Calculated properties

r2SCAN predicts that IrY3C4 [C2/m] has a density of electronic states at εF of 0.24 per eV per atom.